DFT results

With DFT (r2SCAN), we obtain for interstitial oxygen (Oᵢ) in wurtzite indium nitride (space group P6₃mc) (+1 charge state with 1 unpaired e⁻) (remark: rough, as an atom is too loosely held to be harmonic) an O–N stretching force constant for the nearest N atom of 30.9 eV/Å², an O–In stretching force constant for the nearest In atom of 5.0 eV/Å² and an O–In stretching force constant for the 2nd nearest In atom of 4.7 eV/Å².